With r²SCAN+rVV10, we obtain for the reaction CH3* + H* → CH4(g) (recombinative desorption) at the two atoms of one dimer (Si-CH3 and Si-H) on otherwise Cl-covered Si(001)-2×1 (2.36 nm² cell) (remark: its k-points omit Γ, so the gap may be too wide; the reference surface relaxed to a lower form) a post-reaction slab LUMO (vs. vacuum, any volatile product removed) of -4.90 eV.

With HSE06-D3(BJ)//r²SCAN+rVV10, we obtain for the etch step (*O)SiF3 + PF3(g) → *OPF2 + SiF4(g) (PF3 breaking the last Si-O back bond; once the site has reacted with 2 HF) on a-SiO2 surface with OH coverage of 4.1 nm⁻² (at the Si that starts bonded to F at 1.56, F at 1.57, F at 1.57 and O at 1.60 Å, whose 1.60 Å bond breaks, 1.45 nm² cell) (remark: one patch of a glass that a learned potential made; one site of one small amorphous model; the surface is metastable, as it has a lower form) an E_LUMO of the reacted slab (E_vac = 0, any gas product removed) of -1.79 eV.

With r²SCAN+rVV10, we obtain for the etch step (*Ge)SiHF2 + HCl(g) → *GeH + SiHClF2(g) (HCl breaking the last Si-Ge back bond) on H-terminated Ge(111) (one H per surface Ge atom) (1.25 nm² cell) (remark: its k-points omit Γ, so the gap may be too wide) an E_LUMO of the reacted slab (E_vac = 0, any gas product removed) of -3.20 eV.

With HSE06-D3(BJ)//r²SCAN+rVV10, we obtain for the etch step (*N)2(*NH)SiH + HF(g) → (*N)2(*NH)SiF + H2(g) (HF replacing H) on β-Si3N4(0001) surface with 6.0 NH2 groups and 6.0 NH groups per nm² (1.50 nm² cell) an E_LUMO of the reacted slab (E_vac = 0, any gas product removed) of -0.73 eV.